Simulation summary

| compound | space group | system | method | remark | result |
|---|---|---|---|---|---|
| an O vacancy with added NH near the interface of SiO2 on the polar faces of 4H-SiC | - | 0.9 Å into the amorphous SiO2 from interface 1, the Si face, (0001), of 4H-SiC against SiO2 | HSE06 hybrid DFT | one site in one model; shallow levels aren't counted | lowest-energy charge state throughout the 4H-SiC gap 0.00 e |
| amorphous gallium-zinc oxide (1:5 Ga:Zn) | - | Zn atom (neighbours O at 1.86 and 1.92 Å; H at 1.67 and 2.10 Å; nearest metal Zn at 2.82 Å; 1.59 Å from the defect) at an O vacancy holding two H (charge 0; as two H on metals; the missing O was bonded to 1 Ga and 3 Zn; nearest metals Zn at 1.6 Å, Ga at 2.0 Å, Zn at 2.2 Å, Zn at 2.3 Å and Ga at 3.3 Å) | r2SCAN meta-GGA | such values missed their lab check; a learned potential made the glass | C_Q(⁶⁷Zn) 45.0 MHz; ηQ 0.52 |
| alpha-quartz SiO2 | - | Li–Al complex (Li_{i}–Al_{Si}), charge state +1, total spin 1/2, approximate point group C1 | r²SCAN on HSE06 geometries | HSE06, which gave the structure, may spread the hole too far | sum of Al atomic spin populations -0.01 electrons; sum of Li atomic spin populations 0.00 electrons; sum of O atomic spin populations 1.03 electrons; sum of Si atomic spin populations -0.02 electrons |
| reaction CH4* → CH3* + H* on Si-terminated tetragonal MoSi2(112) precovered with 6.5 CH3 per nm² | - | cell cross-section 1.24 nm^2 | harmonic transition-state theory on RPBE//rev-vdW-DF2 | the surface itself rearranges; the layer has a lower arrangement that the search missed; may include a further rebuilding of the surface; the reactant is unbound in this method, so this means little | log₁₀ of the forward rate constant kf (s⁻¹) at 200 °C -15.3; log₁₀ of the forward rate constant kf (s⁻¹) at 300 °C -10.8; log₁₀ of the forward rate constant kf (s⁻¹) at 400 °C -7.7 |
| HfZrO4 | Pc | La on Zr's site next to W on Hf's site, polar orthorhombic phase, Hf and Zr in alternate (001) planes, charge -1, spin 1, about C1 symmetry, nucleus: Zr with 7 O at 2.04 to 2.25 Å, 3.43 Å from the atom with the most spin | DD-PBE0 on HSE06 geometries | not checked against measurements; the sign means little, as η is near 1 | quadrupolar coupling constant of ⁹¹Zr 14.9 MHz |
| one Rh adatom on the clean monoclinic WO3(001) surface | - | before reaction with the surface | HSE06+D3(BJ)//r²SCAN+rVV10 | the same calculation in r2SCAN+rVV10 missed its lab check | adsorption energy relative to the isolated gas-phase atom (positive = exothermic) 2.76 eV |
| dissociation of cyclo[CH(SiI)CHCHCHCH]* into cyclopentadienyl* and SiI* on the Si-terminated (021) surface of ZrSi2 (axes c < a < b) | - | - | rev-vdW-DF2 | this method missed its lab check | activation energy from the adsorbed reactant 0.27 eV |
| initially bare amorphous Al2O3 surface at an adsorbed HCl coverage of 5.4 nm⁻² | - | removal of one surface atom as H2O(g), 1.11 nm^2 surface supercell | rev-vdW-DF2//r²SCAN+rVV10 | not checked against measurements; a rebuilt layer, which a real surface needn't reach; an upper bound; one patch of a glass that a learned potential made | lowest removal energy found among the sites, with any ligands supplied by the surface 1.42 eV |
| monolayer boron phosphide on a polar monolayer of CuInP2Se6 | - | 2×2 on 1×1 cells, the polar layer strained to fit, the polar layer's dipole towards boron phosphide, which lies on its side with the Cu | rev-vdW-DF2 | not checked against measurements | valence band edge Ev relative to the vacuum above the top surface -5.321 eV; CBM vs. vacuum (top surface) -4.509 eV |
| the gas-phase dissociation HiPr-fmd → iPr-fmd + H | - | parent molecule: N,N'-diisopropylformamidine | CCSD(T)//ωB97X-D3(BJ) | not checked against measurements | bond dissociation energy at 0 K 4.08 eV |
| loss of one F atom from adsorbed MoF6 to the Mo(110) surface, leaving MoF5* and F*, at a fluorine precoverage of 10.7 atoms per nm² | - | cell cross-section 1.12 nm^2 | rev-vdW-DF2 | this method missed its lab check on clean surfaces' barriers; the layer rearranges into a higher form than its reference, and a lower one may exist; an adsorbed state may be short-lived; it may split as it lands; the layer has a lower arrangement that the search missed; DFT didn't follow the whole path | Ea,rev (from separately adsorbed products) 1.52 eV |
| amorphous In-Ga-Zn oxide (In:Ga:Zn = 3:2:1) | - | Ga atom (bonded to 4 O at 1.84 to 1.88 Å), defect-free, quenched sample 5 | HSE06 on r²SCAN geometries | such values missed their lab check; a learned potential made the glass | ⁷¹Ga C_Q 10.4 MHz |